First-principles data

Nb3W5 [Im-3m]
functional: r2SCAN meta-GGA
N(E<sub>F</sub>): 0.44 per eV per atom

orthorhombic LaRhC<sub>2</sub> [Amm2, orthorhombic]
functional: r2SCAN meta-GGA
N(E<sub>F</sub>): 0.15 per eV per atom

tetragonal HfTiMnCo [P4mm, tetragonal]
functional: r2SCAN meta-GGA
N(E<sub>F</sub>): 0.28 per eV per atom

tetragonal Fe<sub>7</sub>SnN<sub>2</sub> [P4/mmm, tetragonal]
functional: r2SCAN meta-GGA
N(E<sub>F</sub>): 0.46 per eV per atom

tetragonal NaEu<sub>4</sub>S<sub>5</sub> [I4/m, tetragonal]
functional: r2SCAN+rVV10
N(E<sub>F</sub>): 1.12 per eV per atom

hexagonal PuNiGa [P-62m, hexagonal]
functional: r2SCAN meta-GGA
N(E<sub>F</sub>): 0.83 per eV per atom

hexagonal BaRh<sub>2</sub>In<sub>9</sub> [P6/mmm, hexagonal]
functional: r2SCAN meta-GGA
N(E<sub>F</sub>): 0.17 per eV per atom

ScZrAg [Cmcm]
functional: r2SCAN meta-GGA
N(E<sub>F</sub>): 0.91 per eV per atom

monoclinic Rb<sub>3</sub>Pu<sub>2</sub>HfS<sub>6</sub> [C2/m, monoclinic]
functional: r2SCAN+rVV10
N(E<sub>F</sub>): 0.51 per eV per atom

orthorhombic Ca<sub>2</sub>IrPdP<sub>2</sub> [Pmc2<sub>1</sub>, orthorhombic]
functional: r2SCAN meta-GGA
N(E<sub>F</sub>): 0.62 per eV per atom

triclinic Ti<sub>3</sub>Nb<sub>3</sub>Au [P-1, triclinic]
functional: r2SCAN meta-GGA
N(E<sub>F</sub>): 1.03 per eV per atom

orthorhombic HfNb<sub>2</sub>Sb [Cmcm, orthorhombic]
functional: r2SCAN meta-GGA
N(E<sub>F</sub>): 0.53 per eV per atom